Simulation summary

compound & symmetry & case & theory & calculated minimum direct band gap over the sampled k-points [eV] & calculated bowing parameter b of the energy gap [eV] \\
\hline
Pd(S$_{1-x}$Se$_x$)$_2$ (x = 0.25) & Pbca & random mixed crystal & HSE & 1.60 & -0.29 \\